Simulation summary

When Ti$_{5}$Ba$_{2}$LiO$_{13}$ (space group #8) is calculated with r2SCAN+U (remark: the magnetic order is undecided), the magnetic moment is 0.05 μB per atom. When VAg$_{2}$Cs$_{4}$PS$_{8}$ (space group #2) is calculated with HSE06, the calculated band gap is 2.59 eV.